Computed values

orthorhombic Cu3MgBa2Sb4 [No. 21], substitutional gold on the copper site (4-fold site), 1-in-9 replacement
functional: r²SCAN
lattice parameter a: 6.684 Å
unit-cell parameter b: 6.716 Å
unit cell dimension c: 11.19 Å
mean distance between the dopant and its 4 nearest neighbours: 2.932 Å
relative change in volume per atom: 0.606 %

Ga4B2As5Sb [P3m1], neutral As-on-B antisite (site 2 of 2), 36-atom cell
functional: r²SCAN
average outward displacement of the defect's nearest neighbors: 0.312 Å
maximum displacement of a host atom from its unrelaxed position: 0.386 Å

trigonal Al3Ga3N5Sb [No. 156]
functional: LAK
density of states within about 0.4 eV of the Fermi energy: 0.086 states/eV per atom

Cs4Au3Ag [Pmm2], neutral Au vacancy (site 3 of 3), 32-atom cell, from the pure elements
functional: N12
remark: doubtful: it includes the strain energy of another functional's geometry
E_f: 0.43 eV